formula  symmetry  system  functional  remark  result
CaFeRuNi3  No. 191  superlattice period 2 + 2  PBEsol  -  density of states within about 0.4 eV of the Fermi energy 1.126 states/eV per atom; spin polarization near EF -34.95 %; maximum spin magnetic moment on a single atom 2.670 μB
ordered Mg0.5Zn0.5S  No. 156  superlattice period 1 + 1  CHGNet 0.3.0 (machine-learned potential)  -  modulus of rigidity (Hill average) 7.84 GPa; Hill Young's modulus EH 22.38 GPa; Voigt-Reuss-Hill Poisson ratio ν_VRH 0.428; polycrystalline longitudinal sound velocity 4.583 km s⁻¹; vt (polycrystal) 1.630 km s⁻¹; Debye temperature ΘD from the average sound velocity 197.9 K
Ta4V2FeRu  No. 123  superlattice period 1 + 1  PET-OMat-S (machine-learned potential)  -  bulk modulus B 208 GPa
Rb2MnBr2Cl2  No. 139  superlattice period 1 + 1  LDA  not the ground state  V/N 28.1 Å³ per atom